Calculated properties

Calculations on AgBiO2 (silver bismuth oxide) in Pmc21, no. 26 with PBE+D3 yield a V/N of 16 Å³/atom.

With PET-OMAD-S (machine-learned potential), we obtain for Nb5Ge3 (niobium germanide) in I4/mcm, no. 140 a V/N of 16 Å³/atom.

With LDA, we obtain for CdHgTe2 (cadmium mercury telluride) in P3m1, no. 156 (P3m1 order with 38% unlike pairs) (remark: doubtful: it includes the strain energy of another functional's geometry) a formation energy from the elements of -0.2 eV per atom.

With PBE+D3(BJ), we obtain for WMoS3Se in P3m1, no. 156 a V/N of 18 Å³/atom.

Calculations on CoNiO2 in P2/m (-3% biaxial strain in the (010) plane) with GGA-PBE yield a V/N of 9 Å³/atom.

With GGA-PBE, we obtain for defect chalcopyrite In2ZnSe4 (+1% biaxial strain in the (001) plane) (remark: without LO-TO splitting) a highest optical phonon frequency at Γ of 198 cm⁻¹.

With GGA-PBE, we obtain for the Ag-Cd compound Ag2Cd in I4/mmm, no. 139 (+1.5% biaxial strain in the (001) plane) an average DOS within approximately ±0.2 eV of the Fermi level of 0.285 states/eV per atom.

Calculations on a sheet of NaGaSSe with GGA-PBEsol yield an average DOS within approximately ±0.2 eV of the Fermi level of 1.143 states/eV per atom.